With LDA, we obtain for CaCeCuO4 [#39] ((001) biaxial strain, ε∥ = +1%, ε⊥ = 0) a mean distance to the nearest neighbour of 2.039 Å, a shortest distance from Ca to its first shell of neighbours of 2.213 Å and a longest distance from Ca to its first shell of neighbours of 2.668 Å.
With GGA-PBE, we obtain for SnSi11 [#25] (constrained to the GeSi11 lattice) a mean distance to the nearest neighbour of 2.357 Å and a mean distance from the Sn site to its 4 nearest neighbours of 2.537 Å.